DFT results

Task: estimate the PBEsol+DMFT result for intermetallic RuIr2Co (I-4m2, #119).
Answer: largest lasting moment of a d shell in the paramagnet 0.405 μB and largest instantaneous moment of a d shell 1.563 μB

Q: What does WC give for Se substituting for Cl in AuRb4I2Cl (P2/m, #10) (1 in 4)?
A: The net spin moment of the cell is 1 μB and the largest spin moment on one atom is 0.842 μB.

Q: What does r2SCAN give for Ti2Ru3Ga (P-3m1)?
A: The volume is 14.1 Å³/atom.

Q: What does LDA give for a neutral Pd vacancy in PdAl5 (I4/mcm) (48-atom cell)?
A: The density of states within about 0.4 eV of the Fermi level is 0.303 states/eV per atom.